Computed values

PBEsol predicts that ZnMn2CrO6 in R3 (-0.75% biaxial strain in the (0001) plane) has a calculated band gap of 0.00 eV.
PBEsol gives Mg2HgSe2Te in Cm a VRH shear modulus G of 13.57 GPa, an aggregate Young's modulus Y (VRH) of 36.94 GPa, a Poisson's ratio (Voigt–Reuss–Hill average) of 0.362, a longitudinal sound velocity vl (polycrystalline) of 3.512 km/s and a polycrystalline transverse sound velocity of 1.635 km/s.